{"formula": "intermetallic Lu6MgPt7(14-50)", "sg": "R-3", "xc": "r2SCAN", "surface energy [J/m^2]": 1.2}
{"formula": "LaRh2P2", "sg": "P4/nmm", "case": "(111) surface", "xc": "r2SCAN", "surface energy [J/m^2]": 1.1}
{"formula": "NiAs-type MgS", "sg": "P63/mmc", "case": "(10-11) surface", "xc": "r2SCAN", "surface energy [J/m^2]": 0.8}
{"formula": "W2AlB2", "sg": "Cmmm", "case": "(130) surface", "xc": "r2SCAN", "surface energy [J/m^2]": 2.4}